Calculated properties

product complex of the gas-phase silylation Cu(iPr-amd) + SiH4 → Cu(SiH3) + HiPr-amd, singlet; HiPr-amd: N,N'-diisopropylacetamidine, iPr-amd: N,N'-diisopropylacetamidinate; r²SCAN-D4//ωB97X-D3(BJ) (remark: not checked against measurements); H(298 K) − ΣH(free reactants, 298 K) -178.4 kJ/mol
the reactant complex of the gas-phase ligand exchange Ir(MeCp)(cod) + AlH3 → IrH(cod) + AlH2(MeCp), singlet; cod: 1,5-cyclooctadiene; r²SCAN-D4//ωB97X-D3(BJ) (remark: not checked against measurements); H(298 K) − ΣH(free reactants, 298 K) -66.8 kJ/mol
complex between the products Mo(NH<sub>2</sub>)Cl<sub>4</sub> and SiCl(NH<sub>2</sub>)<sub>3</sub> of the gas-phase reaction of MoCl<sub>5</sub> with Si(NH<sub>2</sub>)<sub>4</sub>, doublet; second reactant: a molecular model of an amino group; surface modeled: silicon nitride; ωB97M-V//ωB97X-D3(BJ) (remark: not checked against measurements); H(298 K) − ΣH(free reactants, 298 K) -143.1 kJ/mol
prereaction complex for the addition MoO<sub>2</sub>Br<sub>2</sub>(g) + HCHO(g) → Mo(HCOO)(OH)Br<sub>2</sub>(g), calculated as a singlet; r²SCAN-D4//ωB97X-D3(BJ) (remark: not checked against measurements); H(298 K) − ΣH(free reactants, 298 K) -30.0 kJ/mol
product complex of the gas-phase protolysis Ir(EtCp)(chd) + CH3OH → Ir(CH3O)(chd) + EtCpH, singlet; EtCpH: 1-ethylcyclopentadiene, chd: 1,3-cyclohexadiene; PW6B95-D3(BJ)//ωB97X-D3(BJ) (remark: not checked against measurements); H(298 K) − ΣH(free reactants, 298 K) 93.5 kJ/mol
product complex for the gas-phase ligand-exchange reaction MoO2F2 + AlCl3 → MoO2ClF + AlCl2F, multiplicity: singlet; PW6B95-D3(BJ)//ωB97X-D3(BJ) (remark: not checked against measurements); H(298 K) − ΣH(free reactants, 298 K) -135.3 kJ/mol
gas-phase AlH(CH<sub>3</sub>)<sub>2</sub>···Zn(C<sub>2</sub>H<sub>5</sub>)<sub>2</sub> adduct formed prior to ligand exchange to Al(C<sub>2</sub>H<sub>5</sub>)(CH<sub>3</sub>)<sub>2</sub> and ZnH(C<sub>2</sub>H<sub>5</sub>), calculated as a singlet; r²SCAN-D4//ωB97X-D3(BJ) (remark: not checked against measurements); H(298 K) − ΣH(free reactants, 298 K) -47.7 kJ/mol
gas-phase encounter complex of MoF<sub>6</sub> and Si(NH<sub>2</sub>)<sub>4</sub> leading to Mo(NH<sub>2</sub>)F<sub>5</sub> and SiF(NH<sub>2</sub>)<sub>3</sub>, singlet; second reactant: a molecular model of an amino group; surface modeled: silicon nitride; ωB97M-V//ωB97X-D3(BJ) (remark: not checked against measurements); H(298 K) − ΣH(free reactants, 298 K) -60.8 kJ/mol
reactant complex of the gas-phase reaction CH3CH2OH + Si(OH)3(Si(OH)3) → SiH(OH)3 + Si(OH)3(OCH2CH3), singlet; second reactant: a molecular model of an oxygen vacancy, which is an Si-Si bond; surface modeled: silica; ωB97M-V//ωB97X-D3(BJ) (remark: not checked against measurements); H(298 K) − ΣH(free reactants, 298 K) -45.4 kJ/mol
reactant complex (RC) of the oxidative addition Co(CO)<sub>3</sub>(g) + HI(g) → CoHI(CO)<sub>3</sub>(g), spin-1/2 state; r²SCAN-D4//ωB97X-D3(BJ) (remark: not checked against measurements); H(298 K) − ΣH(free reactants, 298 K) -53.5 kJ/mol
post-reaction complex for the gas-phase silyl transfer WOF<sub>4</sub> + Si<sub>2</sub>H<sub>6</sub> → WO(SiH<sub>3</sub>)F<sub>3</sub> + SiH<sub>3</sub>F, calculated as a singlet; ωB97M-V//ωB97X-D3(BJ) (remark: not checked against measurements); H(298 K) − ΣH(free reactants, 298 K) -32.8 kJ/mol
reactant complex of the gas-phase oxidative addition MoCp(CO)(NO) + SiH2Cl2 → MoH(SiHCl2)Cp(CO)(NO), calculated as a singlet; PBE0-D3(BJ)//ωB97X-D3(BJ) (ωB97X-V for some structures) (remark: not checked against measurements); H(298 K) − ΣH(free reactants, 298 K) -88.5 kJ/mol
reactant complex of the gas-phase reaction Ru(tmm)(CO)2 + C6H5OH → RuH(OC6H5)(tmm)(CO)2, singlet; second reactant: a molecular model of a phenolic hydroxyl; surface modeled: an oxidised carbon mask, or a resist; tmm: trimethylenemethane; r²SCAN-D4//ωB97X-D3(BJ) (remark: not checked against measurements); H(298 K) − ΣH(free reactants, 298 K) -82.4 kJ/mol
reactant complex (RC) of the oxidative addition Ru(CO)<sub>3</sub>(g) + HCl(g) → RuHCl(CO)<sub>3</sub>(g), calculated as a singlet; PW6B95-D3(BJ)//ωB97X-D3(BJ) (remark: not checked against measurements); H(298 K) − ΣH(free reactants, 298 K) -63.9 kJ/mol
reactant complex of the gas-phase reaction HfCp2Cl2 + HOSiH2OSiH2OH → Hf(OSiH2OSiH2OH)CpCl2 + CpH, singlet; second reactant: a molecular model of a pair of neighbouring silanols; surface modeled: silica; PBE0-D3(BJ)//ωB97X-D3(BJ) (remark: not checked against measurements); H(298 K) − ΣH(free reactants, 298 K) -47.9 kJ/mol
the product complex of the gas-phase ligand exchange MoOCl4 + Zn(C2H5)2 → MoO(C2H5)Cl3 + Zn(C2H5)Cl, singlet; PBE0-D3(BJ)//ωB97X-D3(BJ) (ωB97X-V for some structures) (remark: not checked against measurements); H(298 K) − ΣH(free reactants, 298 K) -153.7 kJ/mol